First-principles data

As2 Br1 Cl1 Sr4 (Imma, no. 74) was studied in DFT-HSE06, where its relative energy vs. the P2/m ordering with 46% heteroatomic pairs equals 46.29 meV per atom.
P1 Sn1 Te2 Y4 (Imma, no. 74) (C2/m chemical order, 62% hetero-pairs) was studied in DFT-HSE06 (remark: doubtful: it includes the strain energy of another functional's geometry), where its relative energy vs. the P2/m ordering with 46% heteroatomic pairs equals 75.22 meV per atom.
Hf1 K2 Se4 Sn1 (Cmmm, no. 65) (P2/m chemical order, 62% hetero-pairs) was studied in DFT-r2SCAN, where its relative energy vs. the P2/m ordering with 46% heteroatomic pairs equals 268.4 meV per atom.